Simulation summary

## NaBaAs (F-43m, No. 216)
r2SCAN+rVV10 results
D<sub>calc</sub>: 3.77 g cm⁻³
E<sub>compound</sub> − E<sub>competing</sub> phases: 68 meV per atom
cohesive energy of the solid: 3.15 eV/atom

## Ti<sub>2</sub>CN (R-3m, No. 166)
DFT-r2SCAN results
D<sub>calc</sub>: 5.16 g cm⁻³
cohesive energy of the solid: 6.94 eV/atom
DOS at E<sub>F</sub>: 0.33 per eV per atom

## CeOs<sub>4</sub>P<sub>12</sub> (Im-3, No. 204)
DFT-r2SCAN results
D<sub>calc</sub>: 7.98 g cm⁻³
E<sub>compound</sub> − E<sub>competing</sub> phases: -22 meV per atom
cohesive energy of the solid: 5.25 eV/atom

## Y<sub>2</sub>Mo<sub>3</sub>Sn<sub>4</sub> (Immm, No. 71)
DFT-r2SCAN results
D<sub>calc</sub>: 7.60 g cm⁻³
E<sub>compound</sub> − E<sub>competing</sub> phases: 141 meV per atom
cohesive energy of the solid: 4.53 eV/atom
DOS at E<sub>F</sub>: 0.66 per eV per atom

## TlInPb<sub>2</sub> (P4/mmm, No. 123)
DFT-r2SCAN results
D<sub>calc</sub>: 10.22 g cm⁻³
E<sub>compound</sub> − E<sub>competing</sub> phases: 20 meV per atom
cohesive energy of the solid: 2.52 eV/atom
DOS at E<sub>F</sub>: 0.44 per eV per atom

## BaPd5P3 (Cmcm)
DFT-r2SCAN results
D<sub>calc</sub>: 8.04 g cm⁻³
E<sub>compound</sub> − E<sub>competing</sub> phases: 3 meV per atom
cohesive energy of the solid: 4.37 eV/atom
DOS at E<sub>F</sub>: 0.40 per eV per atom

## Mo<sub>3</sub>Ru<sub>2</sub>Rh<sub>4</sub>B<sub>6</sub> (P1, No. 1)
DFT-r2SCAN results
D<sub>calc</sub>: 9.79 g cm⁻³
cohesive energy of the solid: 6.23 eV/atom
DOS at E<sub>F</sub>: 0.352 per eV per atom

## LiLuTl2 (P4/mmm)
DFT-r2SCAN results
D<sub>calc</sub>: 10.46 g cm⁻³
E<sub>compound</sub> − E<sub>competing</sub> phases: -29 meV per atom
cohesive energy of the solid: 2.85 eV/atom
DOS at E<sub>F</sub>: 0.33 per eV per atom